Calculated properties

Crystal & Space group & Case & Theory & Remark & Result & lab value \\
\hline
w-BN & P6$_3$mc & +2% biaxial strain in the (11-20) plane, other dimensions held & HSE06@PBE & - & theoretical energy gap 6.55 eV & unstrained BN (phase not stated): band gap 6.0 eV (indirect) \\
hexagonal SrAlSn & P6$_3$/mmc & - & MACE-MPA-0 (machine-learned potential) & - & Voigt–Reuss–Hill shear modulus 28.35 GPa; Young's modulus (Voigt–Reuss–Hill average) 69.84 GPa; C11 94.83 GPa; C12 33.97 GPa; C13 26.34 GPa; C33 49.94 GPa & - \\
rhombohedral BiFeO$_3$ & R3c & at 2.5 GPa & LAK & - & magnetic moment 0.00 μB per atom & BiFeO3 (perovskite): saturation moment per atom 0.01 μB (in a saturating field, 5 K, weak ferromagnetism of canted antiferromagnet, epitaxial film, SQUID magnetometry) \\
monoclinic Pb$_6$SeS$_5$ & C2/m & +0.75% biaxial strain in the (010) plane & PBE & - & distance from S to its farthest first-shell neighbor 3.059 Å; (010) out-of-plane strain -0.551 % & - \\
MnWO5 & P4/n & - & PBE+U & - & unit-cell edge length a 6.825 Å; lattice parameter c 3.807 Å & - \\
cubic CuTi & Pm$\bar{3}$m & on the lattice of CuZr & HSE06 & - & highest spin moment of any atom 0.928 μ_B & - \\
L10 NiCu & P4/mmm & -2.4% biaxial strain in the (001) plane & r2SCAN & without LO-TO splitting & top zone-centre optical mode 289 cm⁻¹ & - \\
NbWCo6 & P-6m2 & - & MACE-MPA-0 (machine-learned potential) & - & lowest optical phonon frequency at Γ (imaginary shown as negative) 107.1 cm⁻¹ & - \\